{"formula": "dissociative step H₂* → 2 H* on the Rh(211) slab precovered to 2.2 MeCp nm⁻²", "case": "surface cell area 1.78 nm²", "xc": "r2SCAN+rVV10//rev-vdW-DF2", "remark": "the same calculation in rev-vdW-DF2 missed its lab check on clean surfaces' barriers; any barrier to entering the layer is left out; no saddle, as the path falls straight to the products; the slab's lower magnetic state isn't used", "apparent barrier along the proposed path, referenced to the gas-phase reactant [eV]": -0.53}
{"formula": "the reaction Ir(acac)(CO)2* → Ir(CO)2* + acac* on Ir(211) precovered with 4.4 Al per nm²", "case": "1.82 nm² cell, acac: acetylacetonate", "xc": "r2SCAN+rVV10//rev-vdW-DF2", "remark": "the same calculation in rev-vdW-DF2 missed its lab check on clean surfaces' barriers; no saddle, as the path falls straight to the products", "apparent barrier along the proposed path, referenced to the gas-phase reactant [eV]": -4.49}